Calculated properties

When monoclinic MgSiS<sub>3</sub> (space group P2<sub>1</sub>/m) is calculated with r²SCAN+rVV10, the average volume per atom is 21.5 Å³/atom.

When hexagonal AuCaSi (space group P-6m2) is calculated with r2SCAN, the unscreened Drude plasma energy is 5.44 eV, the lowest of the three principal unscreened plasma energies is 4.52 eV, the energy of the lowest-lying plasmon is 3.38 eV, the width of the transparent window on the high-energy side of the plasmon is 0.00 eV, the plasmonic FOM (−Re ε/Im ε) at 633 nm is 0.71 and the total solar absorptance of an opaque surface is 42 %.

We ran r²SCAN shifted to the HSE06 gap on rhombohedral ZnMgSeS (space group R3m) and found that its refractive index n (λ → ∞) is 2.21, its high-frequency dielectric constant is 4.87, its n(589 nm) is 2.31, its optical anisotropy Δn in the long-wavelength limit is 0.041, its birefringence Δn at 589 nm is 0.062 and its Abbe number V<sub>d</sub> is 15.

We ran r2SCAN on tetragonal RuCoTiSc (space group P4mm) and found that its C<sub>11</sub> is 309 GPa, its C<sub>12</sub> is 78.3 GPa, its C<sub>13</sub> is 80.5 GPa, its C<sub>33</sub> is 288 GPa, its C<sub>44</sub> is 68.9 GPa and its C<sub>66</sub> is 70.0 GPa.